Simulation summary

We ran PBE0-D3(BJ)//ωB97X-D3(BJ) on the gas-phase ion-pair formation e⁻ + MnI → Mn⁺ + I⁻ + e⁻ (remark: not checked against measurements) and found that its thermodynamic threshold (T = 0 K) is 6.68 eV.

When the reaction Si3H8* + Cl* → SiH3SiH2SiH2* + HCl* on Si-terminated TiSi(210) (axes b < c < a) is calculated with r2SCAN+rVV10//rev-vdW-DF2 (remark: not checked against measurements; an adsorbate has partly split), the ΔE_rxn (species adsorbed separately) is 0.89 eV.